{"formula": "C54 TiSi2 with Si substituted on Ti sites at the (131) twin boundary", "case": "most stable site, one antisite atom per 0.73 nm², with a the shortest axis and c the longest", "xc": "r²SCAN", "nearest-neighbour Si-Si distance of the antisite atom [Å]": 2.46, "nearest-neighbor Si-Ti distance from the antisite atom [Å]": 2.75, "QTAIM charge of the Si antisite atom [e]": -0.19, "atomic volume of the Si antisite from Voronoi tessellation [Å^3]": 13.5}
{"formula": "Si substituting for Mo at the metastable form of the coincidence interface of tetragonal MoSi2(110) with O-terminated α-quartz SiO2(0001)", "case": "most stable site, one antisite atom per 1.59 nm², matched at 9:7 surface cells, rotated by 19°, SiO2 strained by 4.4% and 4%", "xc": "r²SCAN", "remark": "an idealized interface, with no sites tried inside the SiO2; the partner has distorted; the clean interface may be only metastable; the host has moments that may be an artifact", "nearest-neighbour Si-Si distance of the antisite atom [Å]": 2.58, "nearest-neighbor Si-Mo distance from the antisite atom [Å]": 2.60, "nearest-neighbor Si-O distance from the antisite atom [Å]": 3.41, "QTAIM charge of the Si antisite atom [e]": -0.01, "atomic volume of the Si antisite from Voronoi tessellation [Å^3]": 16.4}
{"formula": "Si substituting for Co at the coincidence interface of B20 CoSi(001) with two sheets of graphene", "case": "most stable site, one antisite atom per 0.77 nm², matched at 4:15 surface cells, rotated by 15°, graphene strained by 0.8% and -3%", "xc": "r2SCAN+rVV10", "remark": "an idealized interface, with no sites tried inside the graphene; may not be fully relaxed; the host has moments that may be an artifact; the interface was relaxed in a higher electronic state", "nearest-neighbour Si-Si distance of the antisite atom [Å]": 2.35, "nearest-neighbor Si-Co distance from the antisite atom [Å]": 2.43, "QTAIM charge of the Si antisite atom [e]": -0.10, "atomic volume of the Si antisite from Voronoi tessellation [Å^3]": 15.9}
{"formula": "Si substituting for W at the coincidence interface of tetragonal WSi2(110) with Si-terminated 3C-SiC(111)", "case": "most stable site, one antisite atom per 0.71 nm², matched at 4:9 surface cells, rotated by 0.2°, SiC strained by -1.7% and -2.5%", "xc": "r²SCAN", "remark": "an idealized interface, with no sites tried inside the SiC", "nearest-neighbour Si-Si distance of the antisite atom [Å]": 2.44, "nearest-neighbor Si-W distance from the antisite atom [Å]": 2.82, "QTAIM charge of the Si antisite atom [e]": -0.22, "atomic volume of the Si antisite from Voronoi tessellation [Å^3]": 15.3}
{"formula": "Si substituting for Co at the coincidence interface of Si-terminated CoSi2(111) with two sheets of graphene", "case": "most stable site, one antisite atom per 1.10 nm², matched at 3:7 surface cells, rotated by 10.9°, graphene strained by 0.1% and 0.1%", "xc": "r2SCAN+rVV10", "remark": "an idealized interface, with no sites tried inside the graphene", "nearest-neighbour Si-Si distance of the antisite atom [Å]": 2.39, "QTAIM charge of the Si antisite atom [e]": -0.44, "atomic volume of the Si antisite from Voronoi tessellation [Å^3]": 16.3}
{"formula": "Si substituting for Ti at the coincidence interface of C54 TiSi2(001) with Ru(0001)", "case": "most stable site, one antisite atom per 0.79 nm², matched at 1:3 surface cells, rotated by 29.9°, Ru strained by 2% and 1.4%, with a the shortest axis and c the longest", "xc": "r²SCAN", "remark": "an idealized interface, with no sites tried inside the Ru", "nearest-neighbour Si-Si distance of the antisite atom [Å]": 2.50, "nearest-neighbor Si-Ru distance from the antisite atom [Å]": 2.50, "nearest-neighbor Si-Ti distance from the antisite atom [Å]": 2.87, "QTAIM charge of the Si antisite atom [e]": 0.23, "atomic volume of the Si antisite from Voronoi tessellation [Å^3]": 14.0}